tetragonal Ba1 Rh4 Si4 (space group I4/m) / r2SCAN meta-GGA / formation energy -0.72 eV/atom
rhombohedral O8 Tc1 V4 (space group R3m) / r2SCAN meta-GGA / density 5.33 g/cm³ / energy above competing phases 155 meV/atom / cohesive energy 5.97 eV/atom
orthorhombic Fe1 Y2 (space group Pnma) / r2SCAN meta-GGA / largest atomic moment 2.85 μB / magnetisation 0.00 T / size of the spin polarisation at Fermi level 0.00 % / lead of parallel spins over the best other order -33 meV per magnetic atom
cubic Fe2 Mn1 (space group Fd3̄m), double counting: fixed, bands: r2scan, kelvin: 600 / r2SCAN+DMFT at 600 K with a fixed double counting / magnetic ions' share of the states at the poorer edge of the gap by DMFT, taken as 0 if there is no gap or a wide band sets it 0.00 % / mean lasting moment of the Mn atoms by DMFT 3.52 μB
monoclinic Fe2 Rh3 Si1 (space group C2/m) / r2SCAN meta-GGA / net magnetic moment 0.00 μB/atom
orthorhombic Rh1 Sb3 Zn3 (space group Pnma) / r2SCAN+rVV10 / calculated band gap 0.00 eV
tetragonal Ge1 Sc2 (space group I4/mmm) / r2SCAN meta-GGA / formation energy -0.55 eV/atom
orthorhombic Ca1 O2 P2 Si2 (space group Fdd2) / a learned potential, on a structure that the potential relaxed and DFT didn't / volume by a learned potential, on a structure that it relaxed and DFT didn't 16.86 Å³ per atom / formation energy by a learned potential, on a structure that it relaxed and DFT didn't -1.805 eV per atom / energy above rivals by a learned potential, on a structure that it relaxed and DFT didn't 31 meV per atom